Simulation summary

Calculations on Y8Sb3PTe4 (R-3m) with r2SCAN meta-GGA yield a density of states N(E) averaged over approximately EF ± 0.4 eV of 0.388 states/eV per atom. With HISS, we obtain for Ta4V2C3 (P3m1) a density of states N(E) averaged over approximately EF ± 0.4 eV of 0.276 states/eV per atom.